DFT results

tetragonal Rb2MgSiO4 in I-42m | HSE06+BSE | Eb (lowest direct exciton): 0.815 eV | photon energy of the first optically allowed exciton resonance: 4.595 eV | refractive index at 589 nm including excitonic effects: 1.782
trigonal lithium titanium fluoride (Li2TiF6) in P-31m | HSE06+BSE | Eb (lowest direct exciton): 3.317 eV | photon energy of the first optically allowed exciton resonance: 4.490 eV | refractive index at 589 nm including excitonic effects: 1.666
cubic strontium calcium scandium oxide (SrCaSc4O8) in F-43m | HSE06+BSE | Eb (lowest direct exciton): 0.746 eV | photon energy of the first optically allowed exciton resonance: 5.074 eV | refractive index at 589 nm including excitonic effects: 2.042
rhombohedral KSr2O6I in R-3 | HSE06+BSE | Eb (lowest direct exciton): 1.775 eV | refractive index at 589 nm including excitonic effects: 1.879
tetragonal HfZrSi2O8 in I-4, -1.2% (001) biaxial strain | HSE06+BSE | Eb (lowest direct exciton): 0.902 eV | photon energy of the first optically allowed exciton resonance: 5.498 eV | refractive index at 589 nm including excitonic effects: 2.082
orthorhombic strontium magnesium titanium oxide (SrMg2Ti2O7) in Imm2 | HSE06+BSE | Eb (lowest direct exciton): 0.838 eV | photon energy of the first optically allowed exciton resonance: 3.874 eV | refractive index at 589 nm including excitonic effects: 2.212
monoclinic Ca5B3O9F in Cm, under an applied pressure of 6 GPa | HSE06+BSE | Eb (lowest direct exciton): 0.933 eV | refractive index at 589 nm including excitonic effects: 1.760
cubic Ar in Pm-3n, under an applied pressure of 1.5 GPa | HSE06+BSE | Eb (lowest direct exciton): 1.904 eV | photon energy of the first optically allowed exciton resonance: 8.265 eV | refractive index at 589 nm including excitonic effects: 1.472; vs experiment: Ar (fcc, Fm-3m) at ambient pressure: exciton binding energy = 2.36 eV (Wannier series Rydberg from n>1 states; n=1 exciton deviates, exciton series spectra); Ar (solid, Fm-3m) at ambient pressure: refractive index = 1.29 (20 K)